- LiAgGa2S4 (space group I-42m, No. 121), (001) biaxial strain, ε = -1.2%: HISS calculated minimum direct energy gap 3.272 eV, total energy per atom referenced to zero strain 1.858 meV/atom, mean in-plane stress σ_∥ (positive = tensile) -1.239 GPa